| compound | functional | shortest bond from adsorbate O to surface Ir [Å] | shortest bond from adsorbate C to surface Ir [Å] | O-C bond length within the adsorbate [Å] | longest C-C bond length within the adsorbate [Å] |
|---|---|---|---|---|---|
| cyclo-CH(O)CHCHCHCH adsorbed on Ir(111) | rev-vdW-DF2 | 1.99 | 2.10 | 1.40 | 1.55 |